DFT results

Formula & Symmetry & Case & Functional & Remark & Result \\
\hline
scheelite-type lutetium vanadate & - & biaxial ε$_∥$ = +0.8%, (001) plane & r2SCAN & - & energy relative to the unstrained structure 1.162 meV per atom; mean in-plane stress (negative in compression) 2.506 GPa \\
In$_2$Al$_4$As$_5$Bi & P3m1 & biaxial ε$_∥$ = -2.25%, (0001) plane & r2SCAN & - & energy relative to the unstrained structure 12.29 meV per atom; mean in-plane stress (negative in compression) -3.451 GPa \\
Ga2Al4P3As3 & Pm & -1.5% biaxial strain in the (001) plane & GFN1-xTB (tight binding) & - & energy relative to the unstrained structure 4.538 meV per atom; mean in-plane stress (negative in compression) -2.276 GPa \\
Cu2ZnGeS2Te2 & C2 & +2.4% biaxial strain in the (001) plane & PBEsol+D3(BJ) & - & energy relative to the unstrained structure 7.994 meV per atom; mean in-plane stress (negative in compression) 2.358 GPa \\
Zr$_3$HfO$_8$ & Pmm2 & applied [100]–[010] shear of +4.5% & PET-OMat-S+D3(BJ) (machine-learned potential) & - & energy relative to the unstrained structure 11.75 meV per atom; shear stress component 7.394 GPa \\
Co3PtNi2 & I41/amd & +1.2% biaxial strain in the (001) plane & EAM (force field) & - & energy relative to the unstrained structure 1.425 meV per atom; mean in-plane stress (negative in compression) 1.621 GPa \\
Fe$_5$Co$_6$In & Immm & biaxial ε$_∥$ = -0.8%, (001) plane & MACE-MPA-0 (machine-learned potential) & - & energy relative to the unstrained structure 1.913 meV per atom; mean in-plane stress (negative in compression) -3.190 GPa \\
Cu$_2$ZnSnSe$_2$Te$_2$ & C2 & uniaxial strain ε = +0.75% along [001] & r2SCAN & - & energy relative to the unstrained structure 0.182 meV per atom; uniaxial tensile stress (negative in compression) 0.327 GPa \\
Ba$_4$Mg$_4$AlGa$_3$ & I4mm & uniaxial strain ε = -1.5% along [110] & r2SCAN & - & energy relative to the unstrained structure 0.955 meV per atom; uniaxial tensile stress (negative in compression) -0.568 GPa \\
Cu2CoSnS4 & Fmm2 & -3% uniaxial strain along [010], other dimensions held & MACE-MPA-0 (machine-learned potential) & - & energy relative to the unstrained structure 5.826 meV per atom; uniaxial tensile stress (negative in compression) -3.195 GPa \\
Ti3MoAl2 & Cmmm & +1.5% biaxial strain in the (100) plane & PET-MAD-S 1.6 (machine-learned potential) & - & energy relative to the unstrained structure 5.308 meV per atom; mean in-plane stress (negative in compression) 3.417 GPa \\
Ru$_2$Al$_3$ & I4/mmm & uniaxial strain ε = +1.5% along [100] & r²SCAN-L & - & energy relative to the unstrained structure 2.676 meV per atom; uniaxial tensile stress (negative in compression) 3.856 GPa \\
Fe5Ga2Si & I4/mmm & -1.5% biaxial strain in the (001) plane & SevenNet-0 (machine-learned potential) & - & energy relative to the unstrained structure 1.297 meV per atom; mean in-plane stress (negative in compression) -0.675 GPa \\
PbTiAs$_2$O$_8$ & C2/m & biaxial ε$_∥$ = +1.5%, (010) plane & r2SCAN & - & energy relative to the unstrained structure 1.533 meV per atom; mean in-plane stress (negative in compression) 1.448 GPa \\
sodium metaantimonate & Cmcm & uniaxial [010] strain of +2%, laterally clamped & PBEsol & - & energy relative to the unstrained structure 3.955 meV per atom; uniaxial tensile stress (negative in compression) 5.666 GPa \\
Sc$_5$Rh$_4$Cu & P4/mmm & applied [100]–[001] shear of +3% & MACE-MPA-0 (machine-learned potential) & - & energy relative to the unstrained structure 2.363 meV per atom; shear stress component 1.494 GPa \\
PtLi$_7$ & Fm-3m & biaxial ε$_∥$ = +3%, (001) plane & MACE-MPA-0 (machine-learned potential) & - & energy relative to the unstrained structure 0.584 meV per atom; mean in-plane stress (negative in compression) 0.099 GPa \\
RuCo$_6$Ag$_3$ & P3m1 & uniaxial strain ε = +3.6% along [1-100] & MACE-MPA-0 (machine-learned potential) & - & energy relative to the unstrained structure 10.61 meV per atom; uniaxial tensile stress (negative in compression) 6.768 GPa \\
bilayer nickelate La-326 & - & biaxial ε$_∥$ = +2.4%, (001) plane & PBEsol & - & energy relative to the unstrained structure 15.54 meV per atom; mean in-plane stress (negative in compression) 7.509 GPa \\
SrNiCuSi & P6$_3$mc & uniaxial strain ε = -0.8% along [11-20] & MACE-MPA-0 (machine-learned potential) & - & energy relative to the unstrained structure 0.559 meV per atom; uniaxial tensile stress (negative in compression) -1.151 GPa \\
LiIr2AgO6 & R3 & +1% uniaxial strain along [11-20] & MACE-MPA-0 (machine-learned potential) & - & energy relative to the unstrained structure 0.451 meV per atom; uniaxial tensile stress (negative in compression) 1.336 GPa \\
Sn2WMoS8 & P3m1 & -0.5% uniaxial strain along [1-100] & MACE-MPA-0+D3(BJ) (machine-learned potential) & doubtful & energy relative to the unstrained structure 0.252 meV per atom; uniaxial tensile stress (negative in compression) -0.797 GPa \\
Ba$_2$BiTaO$_6$ & Pmm2 & uniaxial strain ε = -3% along [010] & PBEsol & - & energy relative to the unstrained structure 3.222 meV per atom; uniaxial tensile stress (negative in compression) -1.926 GPa \\
chalcopyrite zinc germanium diarsenide & - & uniaxial strain ε = +0.8% along [100] & r2SCAN & - & energy relative to the unstrained structure 0.368 meV per atom; uniaxial tensile stress (negative in compression) 0.658 GPa \\